Computed values

[DFT-LDA] Zr2SnGeO8 (I-42m, tetragonal): enthalpy of formation = -2.82 eV/atom
[DFT (r2SCAN)] InAlAsSb (R3m), neutral Sb-on-Al antisite, 28-atom cell, from the pure elements (remark: doubtful: it includes the strain energy of another functional's geometry): defect formation enthalpy ΔHf = 0.77 eV